Calculated properties

Within r²SCAN, BaV12S16 [Cm] is found to have an average partial charge on barium by Bader partitioning of 1.61 e, an average partial charge on vanadium by Bader partitioning of 1.41 e and an average partial charge on sulfur by Bader partitioning of -1.16 e.